Computed values

The N-N pair (N_O–N_O) in baddeleyite (zirconium(IV) oxide) (charge +3, spin 1/2, on the O site with 3 Zr at a mean 2.09 Å and the O site with 3 Zr at a mean 2.09 Å, about C1 symmetry, nucleus: O with 4 Zr at 2.05 to 2.34 Å, 3.64 Å from the atom with the most spin) was studied in DD-PBE0 on HSE06 geometries, where its isotropic ¹⁷O hyperfine coupling a equals -3.91 MHz, its axial ¹⁷O hyperfine coupling b (A∥ = a + 2b) equals -1.88 MHz, its quadrupole coupling eQVzz/h of ¹⁷O equals 0.83 MHz and its net spin on the atom (in its Voronoi cell) equals 0.012 electrons.
Within hybrid DFT (HSE06), N on P's site next to O on P's site in zinc-blende InP (F-43m) (charge 0, spin 1/2, about Cs symmetry, nucleus: O with 3 In at 2.19 to 2.20 Å, part of the defect, 3.15 Å from the atom with the most spin) is found to have an isotropic ¹⁷O hyperfine coupling a of -101 MHz, an axial ¹⁷O hyperfine coupling b (A∥ = a + 2b) of -5.35 MHz, a quadrupole coupling eQVzz/h of ¹⁷O of 5.87 MHz, a field-gradient asymmetry η of 0.02, a net spin on the atom (in its Voronoi cell) of 0.077 electrons and a net s spin on the atom (in its PAW sphere) of 0.011 electrons.
The Sc-Ti pair (Sc_Hf–Ti_Hf) in hafnium(IV) oxide (Pca2_1) (charge 0, spin 1/2, about C1 symmetry, nucleus: O with 3 Hf at 2.02 to 2.20 Å, 2.59 Å from the atom with the most spin) was studied in r2SCAN on HSE06 geometries (remark: a lower, rearranged state exists; the electron may be partly the host's own; in a test radical the isotropic part was over 25% off the all-electron value), where its isotropic ¹⁷O hyperfine coupling a equals -16.2 MHz and its axial ¹⁷O hyperfine coupling b (A∥ = a + 2b) equals -14.7 MHz.
Within r2SCAN on HSE06 geometries, the Ca-vacancy pair (Ca_Al–V_O) in alpha-aluminum(III) oxide (charge +2, spin 1/2, about C1 symmetry, nucleus: O with 3 Al at 1.84 to 1.91 Å and 1 Ca at 2.33 Å, 2.67 Å from the atom with the most spin) (remark: in a test radical the isotropic part was over 25% off the all-electron value) is found to have an isotropic ¹⁷O hyperfine coupling a of -5.02 MHz and an axial ¹⁷O hyperfine coupling b (A∥ = a + 2b) of -5.72 MHz.
An Ag atom occupying a Hf lattice site (Ag_Hf) in hafnium zirconate (Pc) (polar orthorhombic phase, Hf and Zr in alternate (001) planes, charge -2, spin 1/2, about C1 symmetry, nucleus: O with 2 Zr at 2.11 to 2.29 Å and 2 Hf at 2.15 to 2.24 Å, 4.5 Å from the atom with the most spin) was studied in hybrid DFT (HSE06), where its isotropic ¹⁷O hyperfine coupling a equals -3.70 MHz, its axial ¹⁷O hyperfine coupling b (A∥ = a + 2b) equals -1.84 MHz, its quadrupole coupling eQVzz/h of ¹⁷O equals -1.53 MHz, its field-gradient asymmetry η equals 0.27, its net spin on the atom (in its Voronoi cell) equals 0.010 electrons and its net p spin on the atom (in its PAW sphere) equals 0.009 electrons.
The Ca-Ca pair (Ca_Y–Ca_Y) in cubic yttrium sesquioxide (charge -1, spin 1/2, on the Y site with 6 O at a mean 2.28 Å and the Y site with 6 O at a mean 2.28 Å, about C1 symmetry, nucleus: O with 4 Y at 2.25 to 2.37 Å, 2.89 Å from the atom with the most spin) was studied in DD-PBE0 on HSE06 geometries (remark: this charge is never the stable one), where its isotropic ¹⁷O hyperfine coupling a equals -10.4 MHz, its axial ¹⁷O hyperfine coupling b (A∥ = a + 2b) equals -9.04 MHz, its quadrupole coupling eQVzz/h of ¹⁷O equals 1.04 MHz and its net spin on the atom (in its Voronoi cell) equals 0.050 electrons.
A Ru atom occupying a Ti lattice site (Ru_Ti) in rutile (titanium(IV) oxide) (charge +2, spin 1, about C2 symmetry, nucleus: O with 1 Ru at 1.84 Å and 2 Ti at 2.12 to 2.13 Å, 1.84 Å from the atom with the most spin, mean of 2 alike) was studied in DD-PBE0 on HSE06 geometries, where its isotropic ¹⁷O hyperfine coupling a equals -0.61 MHz, its axial ¹⁷O hyperfine coupling b (A∥ = a + 2b) equals -10.0 MHz, its quadrupole coupling eQVzz/h of ¹⁷O equals -2.77 MHz and its net spin on the atom (in its Voronoi cell) equals 0.066 electrons.
Within r2SCAN on HSE06 geometries, a vanadium atom occupying a Sn lattice site in rutile tin(IV) oxide (P4_2/mnm) (charge 0, spin 1/2, about D2h symmetry, nucleus: O with 3 Sn at 2.05 to 2.07 Å, 3.8 Å from the atom with the most spin, mean of 4 alike) (remark: in a test radical the isotropic part was over 25% off the all-electron value) is found to have an isotropic ¹⁷O hyperfine coupling a of -4.36 MHz and an axial ¹⁷O hyperfine coupling b (A∥ = a + 2b) of -0.60 MHz.